Calculated properties

| compound | space group | case | experiment | theory | remark | result |
|---|---|---|---|---|---|---|
| C3H8ClNO4 | No. 14 | - | - | r2SCAN+D3(BJ) | - | mean electron effective mass 1.21 electron masses |
| Sr4Co5Pd3Sn2Ge6 | No. 42 | - | - | r²SCAN | - | volume 19.3 Å³ per atom |
| strontium dichloride | No. 166 | - | SrCl2 (fluorite, Fm-3m): bulk modulus = 36.81 GPa (single crystal, 298 K, adiabatic, Hill average from single-crystal elastic constants, Brillouin scattering) | LDA | doubtful: it relaxed to a cell whose proportions differ from the given one's by over 8% | bulk modulus 27 GPa |
| BaSeF6 | No. 5 | - | - | HSE | - | onset of strong absorption (10 per μm) 5.796 eV; reflectance at 589 nm 7.238 %; refractive index at 589 nm 1.736; extinction coefficient at 589 nm 0.000; refractive index at 193 nm 1.823; extinction coefficient at 193 nm 0.774 |
| PbGeSi4N8 | No. 82 | - | - | GFN1-xTB (tight binding) | - | bulk modulus 161 GPa |
| C15Bi2O15W3 | No. 2 | - | - | DD-PBE0+SOC | - | calculated band gap 2.95 eV |
| Sc-Au-In compound Sc3Au2In | No. 123 | - | - | revTPSS | - | density of states within about 0.2 eV of the Fermi level 0.769 states/eV per atom |
| AuGaBrI3 | No. 1 | - | - | PET-OMat-S+D3(BJ) (machine-learned potential) | - | volume 36.2 Å³ per atom |
| barium lead hafnium oxide BaPbHf2O6 | No. 25 | - | - | SevenNet-l3i5 (machine-learned potential) | without LO-TO splitting | highest zone-center phonon frequency 687 cm⁻¹ |
| Be-Zr-Ir-Al compound BeZrIrAl | No. 131 | - | - | r²SCAN | - | volume 15.2 Å³ per atom |
| ordered Ba0.5Ca0.5Al2O4 | No. 6 | ε_biax = -0.75% in the (100) plane | - | EV93 | - | median energy of the optical transitions 11.81 eV |
| hafnium chromium nitride HfCrN | No. 129 | +2% uniaxial deformation along [001] | - | HSE | - | calculated band gap 0.00 eV |
| Zr4AsSe5 | No. 12 | ε_biax = +2.4% in the (001) plane | - | MACE-MPA-0 (machine-learned potential) | - | energy relative to the unstrained cell 10.21 meV/atom; mean in-plane stress, positive in tension 2.717 GPa |
| cadmium hafnium nitride CdHfN2 | No. 141 | - | - | PET-MAD-S 1.6 (machine-learned potential) | - | volume 12.6 Å³ per atom |
| Fe3Co3Pt4 | P3m1 | - | - | GGA-PBEsol | - | formation energy 0.04 eV per atom |
| ordered Mg0.5Hg0.5S0.25Se0.75 | No. 160 | - | - | GGA-PBEsol | - | formation energy -0.71 eV per atom |
| K2NiH4 | I4/mmm | - | - | r²SCAN | - | density 1.948 g/cm³; mean distance to the nearest neighbour 1.883 Å; lattice constant a 5.682 Å; lattice constant c 7.440 Å; mean distance from the K site to its 8 nearest neighbours 2.780 Å |
| potassium lead molybdenum oxide K2PbMo2O8 | No. 166 | - | - | r²SCAN | - | volume 16.7 Å³ per atom |
| indium gold antimonide InAu2Sb | No. 123 | - | - | GGA-PBEsol | - | formation energy -0.11 eV per atom |
| Ta-V-Fe compound Ta2VFe3 | No. 166 | ε_biax = +1.5% in the (0001) plane | - | GGA-PBEsol | - | density of states within about 0.2 eV of the Fermi level 1.284 states/eV per atom; spin polarisation near the Fermi level -5.55 %; largest spin moment on one atom 0.699 μB; orbital moment of the most magnetic element 0.065 μB; energy relative to the unstrained cell 7.291 meV/atom; mean in-plane stress, positive in tension 6.006 GPa |
| Mg2GaAl3O8 | R3m | -1.2% biaxial strain in the (10-10) plane | - | evGW0@r2SCAN | - | calculated band gap 7.05 eV |
| SnGe4Se5 | Immm | -1% uniaxial strain along [001] | - | SOGGA11 | - | calculated band gap 0.00 eV |
| Nb5WC3N3 | No. 156 | ε_biax = -0.75% in the (10-10) plane | - | r²SCAN | - | density of states within about 0.4 eV of the Fermi level 0.358 states/eV per atom; energy relative to the unstrained cell 2.728 meV/atom; mean in-plane stress, positive in tension -5.363 GPa |
| AlPTe2Se2 | No. 1 | - | - | DD-RSH-CAM | - | calculated smallest direct gap 2.030 eV |